{"compound": "ZrSn₂O₆", "space_group": "Cmmm", "method": "r²SCAN, Reuss's bound at 300 K", "Reuss bulk modulus KR at room temperature (r2SCAN) [GPa]": 198.1}